First-principles data

compound	space group	system	functional	remark	result
F segregant at the Ti-terminated Rh(111)/TiN(111) coincidence interface	-	substituting on the most open Rh site, one solute atom per 1.00 nm², matched at 16:13 surface cells, rotated by 13.9°, TiN strained by -0.4% and -0.4%	DFT-r2SCAN	not checked against measurements; an idealized interface, with no sites tried inside the TiN; the solute relaxes over 1 Å off that site	segregation energy from a substitutional site in bulk Rh (negative if bound) -1.91 eV
4H-silicon carbide	P6$_{3}$mc	C$_{\mathrm{i}}$-Mg$_{\mathrm{Si}}$ pair, 4H polytype, charge 0, C1 symmetry, local vibrational mode: the 2nd highest of 2, an asymmetric Si-C-Si stretch, in a phonon gap	DFT-r2SCAN	its lab check passed, but had no case like this; the structure may be metastable in r2SCAN	isotope shift of the harmonic wavenumber (¹³C in place of ¹²C at the defect's C) -13.6 cm-1
pristine Cu(111)	-	reaction Mo(MeCp)(CO)2(NO) → Mo(MeCp)(CO)2* + NO* (Mo(MeCp)(CO)2(NO) = dicarbonyl(methylcyclopentadienyl)(nitrosyl)molybdenum), 0.88 nm² cell, gas at 10 Pa	transition-state theory on rev-vdW-DF2//r2SCAN+rVV10	this method missed its lab check on sticking probabilities; a structure isn't fully relaxed; the product can fall back, so it assumes a further step that takes 1 s	log10 of the net rate per site in s⁻¹, ignoring competing reactions (150 °C) -6.5; log10 of the net rate per site in s⁻¹, ignoring competing reactions (250 °C) -8.1; log10 of the net rate per site in s⁻¹, ignoring competing reactions (350 °C) -9.1; log10 of the net rate per site in s⁻¹, ignoring competing reactions (450 °C) -9.8
hexagonal indium nitride	P6$_{3}$mc	I2-type BSF on (0001), under 2% tensile biaxial strain in the plane, repeated every 51 Å	TASK on r2SCAN geometries	not checked against measurements	calculated band gap narrowing 0.068 eV; valence band edge relative to the perfect crystal's 0.021 eV; conduction band edge relative to the perfect crystal's -0.047 eV
amorphous In-Ga-Zn-O (In:Ga:Zn = 2:3:1)	-	Ga atom (neighbours O at 1.84, 1.85, 1.89 and 1.92 Å; nearest metal Zn at 3.03 Å; 4.39 Å from the defect) at an O vacancy (charge +1; the missing O was bonded to 1 In and 2 Ga; nearest metals Ga at 1.8 Å, Ga at 2.0 Å, In at 2.3 Å, Ga at 3.4 Å and Zn at 3.6 Å)	HSE06 on r2SCAN geometries	a learned potential made the glass; this form is never the stable one in HSE06	net s spin on the atom (in its PAW sphere) 0.004 electrons; net p spin on the atom (in its PAW sphere) 0.003 electrons; net d spin on the atom (in its PAW sphere) 0.001 electrons
gas-phase ligand-exchange reaction MoO$_{2}$Br$_{2}$ + AlH$_{3}$ → MoH(O)$_{2}$Br + AlH$_{2}$Br	-	-	ωB97X-D3(BJ)	-	Mo-Br distance (reacting bond in the first reactant) 2.38 Å; Mo-Br Mayer bond order (reacting bond in the first reactant) 1.03; Hirshfeld charge on the Mo in the first reactant 0.83 e; Al-H distance (reacting bond in the second reactant) 1.59 Å; Al-H Mayer bond order (reacting bond in the second reactant) 0.95; Hirshfeld charge on the Al in the second reactant 0.49 e
gas-phase ion-pair formation e⁻ + Ru(C4H6)(CO) → Ru(CO)⁻ + 1,3-C4H6⁺ + e⁻	-	ligand: butadiene	PBE0-D3(BJ)//ωB97X-D3(BJ)	not checked against measurements	thermochemical threshold energy at 0 K 10.23 eV
gas-phase ion-pair formation e⁻ + ZrCl3(NMe2) → ZrCl3⁻ + NMe2⁺ + e⁻	-	-	PBE0-D3(BJ)//ωB97X-D3(BJ)	not checked against measurements; a ground state's spin is unsure; the ion is taken intact, though it has a lower isomer	thermochemical threshold energy at 0 K 11.16 eV
2H-aluminum nitride	-	Ge$_{\mathrm{Al}}$ defect, charge 0, spin 1/2, about Cs symmetry, nucleus: Al with 4 N at 1.89 to 1.91 Å, 2.94 Å from the atom with the most spin, mean of 2 alike	r2SCAN on HSE06 geometries	this charge is never the stable one; the isotropic part lacks core polarization	isotropic ²⁷Al hyperfine coupling a -11.2 MHz; axial ²⁷Al hyperfine coupling b (A∥ = a + 2b) 1.19 MHz
polar orthorhombic (Pca21) HfO2 with Mg on 3.12% of the cation sites and compensating vacancies on 1.56% of the O sites	-	(111) film at -1% biaxial strain, one quasi-random Hf31MgO63 cell, single domain, axis 1 the long one and 3 along the polarization as counted from fluorite	r2SCAN+rVV10	not checked against measurements	elastic constant C44 94 GPa; elastic constant C55 95 GPa; elastic constant C66 135 GPa
gas-phase dissociative electron attachment e⁻ + 2-C4F8 → CF3CFCF⁻ + CF3	-	parent molecule: (E)-octafluoro-2-butene	ωB97M-V//ωB97X-D3(BJ)	not checked against measurements	thermochemical threshold energy at 0 K 1.65 eV
wurtzite GaN	P63mc	Ga on N's site, net spin 1 μB at charge +3 and 2 μB at charge +2, in a metastable form at charge +2	DFT-HSE06	one charge is never the lowest (negative U)	mass-weighted displacement ΔQ between the charge states (+3/+2) 10.13 amu^½ Å; largest displacement of an atom between the charge states (+3/+2) 1.12 Å
amorphous In-Ga oxide (In:Ga = 1:1)	-	O atom (bonded to 3 In and 1 Ga at 1.85 to 2.43 Å), defect-free, quenched sample 4	LAK on r2SCAN geometries	such values missed their lab check; a learned potential made the glass	quadrupole coupling C_Q of ¹⁷O -2.85 MHz
wurtzite AlN with 33.3% Ga on the cation sublattice	-	stress-free, one quasi-random Al32Ga16N48 cell, single domain	r2SCAN+rVV10	this method missed its lab check	piezoelectric constant d33 3.9 pm/V; piezoelectric constant d31 -1.8 pm/V; piezoelectric constant d15 -3.0 pm/V; piezoelectric constant d33,f of a clamped film (along c) 2.99 pm/V
methylated amorphous SiO$_{2}$ with 2.8 Si-CH$_{3}$/nm² and 1.4 OH/nm² (model of SiOCH)	-	reaction Ru(tmm)(CO)3 → Ru(tmm)(CO)2* + CO (Ru(tmm)(CO)3 = tricarbonyl(trimethylenemethane)ruthenium) at a full inhibitor layer of butyltrihydroxysilane (bound by Si(nBu)(OH)3 → SiC4H11O3* + H*; 2.8 per nm²), less one molecule per cell,, 1.45 nm² cell, gas at 10 Pa	transition-state theory on optB88-vdW//r2SCAN+rVV10	not checked against measurements; from a constrained structure, not a true saddle; one patch of a glass that a learned potential made; the slab may have a lower form; with estimated vibrations	log10 of the net rate per site in s⁻¹, ignoring competing reactions (150 °C) -13.2; log10 of the net rate per site in s⁻¹, ignoring competing reactions (250 °C) -10.8; log10 of the net rate per site in s⁻¹, ignoring competing reactions (350 °C) -9.1
clean Si(001)-2x1, one As in the nearest non-bonded like site of the top layer	-	reaction SiH3CH3(g) → SiH2CH3* + H* (dissociative adsorption) at the two atoms of one dimer (bare Si and bare Si), 2.36 nm² cell	rev-vdW-DF2//r2SCAN+rVV10	not checked against measurements	adsorption energy before reaction (negative if bound) -0.48 eV; reaction energy (from the separated reactants to the product) -2.16 eV
H-terminated Si(110)	-	reaction GeCl4(g) + H* → GeCl3* + HCl(g) (exchange with a surface group; the two bonds swap partners) at a surface Si atom, 1.25 nm² cell	r2SCAN+rVV10	-	change in the cell's outward dipole (at the transition state, from the surface before the step) -0.50 e Å; Hirshfeld charge of the reacting Si atom (at the transition state) 0.06 e; Hirshfeld charge of the reacting H atom (at the transition state) -0.01 e; Hirshfeld charge of the reacting Ge atom (at the transition state) 0.37 e; Hirshfeld charge of the reacting Cl atom (at the transition state) -0.16 e; change in the cell's outward dipole (after the step, with any gaseous product gone, from the surface before the step) -0.49 e Å
amorphous In-Ga-Zn-O (In:Ga:Zn = 2:1:2)	-	Ga atom (bonded to 4 O; 2.90 Å from the defect) at interstitial H (charge +1; as a hydroxyl; nearest metals In at 2.5 Å, Zn at 2.7 Å, In at 2.8 Å, Ga at 2.9 Å and In at 3.1 Å)	LAK on r2SCAN geometries	such values missed their lab check; a learned potential made the glass	quadrupole coupling C_Q of ⁷¹Ga -15.0 MHz
hydrolysis of the Si–C bond in SiF$_{3}$-CH$_{2}$SiH$_{3}$ (a cluster model of SiC or SiCO) by water in aqueous solution	-	3 further explicit waters, in pure water, associative path	LC-ωPBE-D3(BJ)/SMD//B3LYP-D4	this method missed its lab check	Gibbs energy barrier at 25 °C (largest rise from the reactants or any minimum reached first) 147.8 kJ/mol; log10 of the Eyring rate per bond in s⁻¹ (25 °C, in pure water) -13.1
O-covered Mo(110) (0.50 ML, threefold sites, 2×1)	-	C atom (in C2H5S; bonded to 3 H and C) of reacted EtSH (split into C2H5S (on Mo) and H (on Mo)), coverage 0.89 per nm²	r2SCAN+rVV10	other products may be lower	bond length C-H 1.09 Å; bond length C-C 1.51 Å; height above the adsorbate-free surface's top heavy atom 3.1 Å
the aqueous cleavage of the B-O bond of BF2-OSi(OH)3 (a cluster model of borosilicate glass) by water	-	3 further explicit waters, in pure water, associative path	PBE0-D3(BJ)/SMD//B3LYP-D4	this method missed its lab check	Gibbs energy barrier at 25 °C (largest rise from the reactants or any minimum reached first) 48.7 kJ/mol; log10 of the Eyring rate per bond in s⁻¹ (25 °C, in pure water) 4.3
fcc platinum	-	Au$_{\mathrm{Pt}}$ defect	RPBE	the same calculation in PBEsol missed its lab check	isotropic principal value of the elastic dipole (positive if it expands the crystal) 3.2 eV
near-interfacial V_O in an amorphous Al$_{2}$O$_{3}$/SiO$_{2}$ bilayer, both layers amorphous	-	4.7 Å into the amorphous SiO2 from interface 1, at a site bonded to 2 Si	DFT-HSE06	one site in one model; shallow levels aren't counted	stable charge with the Fermi level at the VBM of amorphous Al2O3 2 e; stable charge with the Fermi level at the CBM of amorphous Al2O3 0.00 e
gaseous WO2Et2	-	-	PBE0-D3(BJ)	-	W-O distance (centre to ligand) 1.698 Å; W-C distance (centre to ligand) 2.105 Å; intrinsic atomic orbital charge on the central W 1.73 e; Bader charge on the central W 2.56 e